When orthorhombic GeS [Pnma] is calculated with r2SCAN+D4, the vacuum-level shift from one side of a freestanding layer to the other is 0.00 eV.

When orthorhombic BeHCl [Cmc21] is calculated with r2SCAN+rVV10, the vacuum-level shift from one side of a freestanding layer to the other is 0.00 eV.

When orthorhombic BiSb3O4Br4 [Amm2] is calculated with r2SCAN+D4, the vacuum-level shift from one side of a freestanding layer to the other is 0.34 eV.

We ran r2SCAN+D4 on rhombohedral GeI2 [R-3m] and found that its vacuum-level shift from one side of a freestanding layer to the other is 0.00 eV.

We ran r2SCAN+D4 on monoclinic Lu(OH)2Br [P21/m] and found that its vacuum-level shift from one side of a freestanding layer to the other is 0.00 eV.

We ran r2SCAN+rVV10 on Mg3Si4O10(OH)2 [P-1] and found that its vacuum-level shift from one side of a freestanding layer to the other is 0.00 eV.

When PdTe2 [P-3m1] is calculated with vdW-DF-cx, the vacuum-level shift from one side of a freestanding layer to the other is 0.00 eV.

When BeBrF [Pnma] is calculated with r2SCAN+rVV10, the vacuum-level shift from one side of a freestanding layer to the other is 0.00 eV.

When monoclinic SnHPO3 [Cc] is calculated with r2SCAN+rVV10, the vacuum-level shift from one side of a freestanding layer to the other is 0.00 eV.

When orthorhombic ZrGeTe4 [Cmc21] is calculated with r2SCAN+D4, the vacuum-level shift from one side of a freestanding layer to the other is 0.00 eV.